Crystal  System  Method  Remark  Result
clean GaAs(001)-β2(2×4)  reaction AsH2C(CH3)3(g) → AsHC(CH3)3* + H* (dissociative adsorption; AsHC(CH3)3 goes to the Ga atom and H to the As atom) at a threefold atom at the trench's edge and the dimer atom that it bears (bare Ga and bare As), 2.55 nm² cell  HSE06-D3(BJ)//r²SCAN+rVV10  r2SCAN+rVV10 missed its lab check on barriers  activation energy from the adsorbed state 1.17 eV; E_TS − E(separated reactants) -0.27 eV; ΔE‡_rev 0.91 eV
methylated amorphous SiO2 (a model of SiOCH), with 2.8 Si-CH3 and 1.4 OH per nm²  reaction O-H* + TiBr4 → O-TiBr3* + HBr, 1.45 nm² cell  r²SCAN+rVV10  this method missed its lab check on barriers; one patch of a glass that a learned potential made; the slab may have a lower form  activation barrier from the adsorbed state 0.54 eV; energy of the transition state with respect to the separated reactants -0.03 eV
pristine W(110)  reaction Mo(C6H6)2 → C12H11Mo* + H* (by C-H scission) at a full inhibitor layer of acetic acid (bound by AcOH → C2H3O2* + ½ H2; 7.4 per nm²), less one molecule per cell,, 1.48 nm² supercell  rev-vdW-DF2//r²SCAN+rVV10  not checked against measurements; a higher saddle may lie on the way; a lower path may exist; a spectator ligand has slipped on or left its metal  activation barrier from the adsorbed state 4.55 eV
Ge(001)-(2×1) with no spectator adsorbates around the reaction site  reaction Br* + H* → HBr(g) (recombinative desorption) at the two atoms of one dimer (Ge-Br and Ge-H), 2.56 nm² surface cell  r²SCAN+rVV10  this method missed its lab check on barriers; no saddle was found  forward activation energy 2.11 eV